crystal & space group & system & functional & cleavage energy [J/m2] \\
\hline
TaSnS4 & C2/m & sheet, 2 layers & rev-vdW-DF2 & 0.39 \\
calcium tin oxide (CaSn$_{2}$O$_{3}$) & No. 62 & sheet, 1L & SevenNet-0+D3(BJ) (machine-learned potential) & 0.30 \\